{"formula": "Al5AsTeSe3", "sg": "Imm2", "xc": "DFT-PBEsol", "enthalpy of formation [eV per atom]": -0.4}
{"formula": "Hf6ZrNbN8", "sg": "P3m1", "xc": "DFT-HSE06", "remark": "doubtful: it includes the strain energy of another functional's geometry", "enthalpy of formation [eV per atom]": -1.8}
{"formula": "ordered NiRuCo2Si1.5Ge0.5", "sg": "Pm", "xc": "DFT-HSE06", "remark": "doubtful", "enthalpy of formation [eV per atom]": -0.4}
{"formula": "Cs2LiSb", "sg": "Cmcm", "xc": "DFT-PBEsol", "enthalpy of formation [eV per atom]": -0.5}
{"formula": "InGa4NAs4", "sg": "R3m", "xc": "DFT-r2SCAN", "enthalpy of formation [eV per atom]": -0.3}
{"formula": "Al3B4N6As", "sg": "R3m", "xc": "DFT (LDA)", "remark": "doubtful: it includes the strain energy of another functional's geometry", "enthalpy of formation [eV per atom]": -1.0}
{"formula": "Sr4Ga2SiGeN2", "sg": "Pm", "xc": "AM05", "remark": "doubtful: it includes the strain energy of another functional's geometry", "enthalpy of formation [eV per atom]": -0.8}
{"formula": "MoAs2", "sg": "C2/m", "xc": "r²SCAN+SOC", "remark": "doubtful: it includes the strain energy of another functional's geometry", "enthalpy of formation [eV per atom]": -0.3}
{"formula": "Zr3N2", "sg": "R3m", "xc": "PET-OMat-S (machine-learned potential)", "enthalpy of formation [eV per atom]": -1.4}
{"formula": "Y2Ni8InSnAl4", "sg": "C2/m", "xc": "DFT-HSE06", "enthalpy of formation [eV per atom]": -0.4}
{"formula": "RhMnNi2Se8", "sg": "C2/m", "xc": "DFT-r2SCAN", "remark": "not the ground state; doubtful: it includes the strain energy of another functional's geometry", "enthalpy of formation [eV per atom]": -0.4}
{"formula": "TiMnIrZn", "sg": "F-43m", "xc": "MACE-MPA-0 (machine-learned potential)", "enthalpy of formation [eV per atom]": -0.4}
{"formula": "RhPtAg", "sg": "P4/nmm", "xc": "DFT-r2SCAN", "enthalpy of formation [eV per atom]": 0.0}
{"formula": "W3S4TeSe", "sg": "Imm2", "xc": "r²SCAN+D3(BJ)", "remark": "doubtful: it includes the strain energy of another functional's geometry", "enthalpy of formation [eV per atom]": -0.7}
{"formula": "Al2Se5", "sg": "C2/m", "xc": "PET-OMAD-S+D3(BJ) (machine-learned potential)", "enthalpy of formation [eV per atom]": -0.5}
{"formula": "Ba2SrMg", "sg": "P4/mmm", "xc": "DFT-r2SCAN", "enthalpy of formation [eV per atom]": 0.0}
{"formula": "Cu3AgZn2Si2Te8", "sg": "C2", "xc": "DFT-r2SCAN", "remark": "doubtful: it includes the strain energy of another functional's geometry", "enthalpy of formation [eV per atom]": -0.2}
{"formula": "Ca2BiS", "sg": "R-3m", "xc": "DFT-PBEsol", "enthalpy of formation [eV per atom]": -1.4}
{"formula": "CsRbNaAs", "sg": "P63mc", "xc": "DFT-PBEsol", "enthalpy of formation [eV per atom]": -0.3}
{"formula": "CuAgGa4As2Te4", "sg": "C222", "xc": "DFT-PBEsol", "remark": "doubtful: it relaxed to a cell whose proportions differ from the given one's by over 8%", "enthalpy of formation [eV per atom]": -0.2}
{"formula": "CaAgSb", "sg": "Pnma", "xc": "DFT-PBEsol", "enthalpy of formation [eV per atom]": -0.7}
{"formula": "InGa4N2As3", "sg": "R3m", "xc": "SevenNet-0 (machine-learned potential)", "enthalpy of formation [eV per atom]": 0.0}
{"formula": "GaAs", "sg": "P42/mnm", "xc": "mBEEF", "remark": "doubtful: it includes the strain energy of another functional's geometry", "enthalpy of formation [eV per atom]": -0.3, "expt.": "GaAs (F-43m): formation enthalpy = -71 kJ/mol (298 K)"}
{"formula": "RhAl3", "sg": "Pnma", "xc": "optPBE-vdW", "enthalpy of formation [eV per atom]": -0.6}